DFT results

With r²SCAN, we obtain for the (102) surface of B2CS (I-42d) (terminated by B over B2C2S2) a specific surface energy of 1.80 J m-2.

With r²SCAN, we obtain for the (100) surface of URuSb2 (P4/nmm) (terminated by URuSb2 over URuSb2) a specific surface energy of 1.11 J m-2.

Calculations on the (101) surface of ErPS (Pnma) (terminated by Er over Er and S) with r²SCAN yield a specific surface energy of 0.74 J m-2.

With r²SCAN, we obtain for the (110) surface of Rb2Co3S4 (Ibam) (ending in Rb over 2 S) a specific surface energy of 0.48 J m-2.

Calculations on the (0001) surface of NbFe6Ge6 (P6/mmm) (terminated by half a layer of Ge over Ge) with r²SCAN yield a specific surface energy of 1.23 J m-2.

With r²SCAN, we obtain for the (001) surface of NaNbO2F2 (P21/c) (terminated by O over NaF) a specific surface energy of 0.65 J m-2.

Calculations on the (201) surface of Dy2O3 (Ia-3) (ending in O over Dy, DyO2, 2 O and O) with r²SCAN yield a specific surface energy of 1.95 J m-2.

Calculations on the (001) surface of stannite Ag2CdSnS4 (terminated by half a layer of Ag over 2 S) with r²SCAN+rVV10 yield a specific surface energy of 0.40 J m-2.